{"compound": "W diffusion along the coincidence interface of Ru(0001) with bcc Ta(110)", "system": "matched at 6:5 surface cells, rotated by 19.5°, Ta strained by 0.2% and -1.8%", "method": "DFT (r2SCAN)", "remark": "this method missed its lab check; an idealized interface; metastable, as the host can rebuild around the defect", "migration barrier of the pair of substitutional W and a vacancy on Ru sites (along [2-1-10]) [eV]": 2.21, "migration barrier of the pair of substitutional W and a vacancy on Ru sites (along [01-10]) [eV]": 2.43}